formula, space group, theory, result
CuNi8, I4/mmm, MEAM (force field), elastic constant C44 125.4 GPa; Poisson's ratio (Hill average) 0.292; longitudinal speed of sound in a polycrystal 5.800 km/s; transverse speed of sound in a polycrystal 3.141 km/s; elastic Debye temperature 469.0 K
La2SrS2F4, I4/mmm, SevenNet-l3i5 (machine-learned potential), elastic constant C44 42.36 GPa; Poisson's ratio (Hill average) 0.290; longitudinal speed of sound in a polycrystal 5.269 km/s; transverse speed of sound in a polycrystal 2.866 km/s; elastic Debye temperature 361.2 K
BaMgPt2Al, I-4m2, PET-OMAD-S (machine-learned potential), elastic constant C44 35.20 GPa; Poisson's ratio (Hill average) 0.335; longitudinal speed of sound in a polycrystal 3.648 km/s; transverse speed of sound in a polycrystal 1.817 km/s; elastic Debye temperature 219.1 K
Sn3AsTe2, I4/mmm, PBEsol, elastic constant C44 9.14 GPa; Poisson's ratio (Hill average) 0.356